Simulation summary

pristine amorphous Al2O3, reaction MoO2Cl2 → MoO2Cl* + Cl* at a full inhibitor layer of (dimethylamino)trimethylsilane (bound by SiMe3(NMe2) → SiC4H12N* + CH3*; 0.9 per nm²), surface cell area 1.11 nm² / r2SCAN+rVV10 (remark: one patch of a glass that a learned potential made) / Mo–O distance between the reacting atoms in the transition state: 1.98 Å / Cl–Al distance between the reacting atoms in the transition state: 2.45 Å / Mo–Cl distance between the reacting atoms in the transition state: 3.11 Å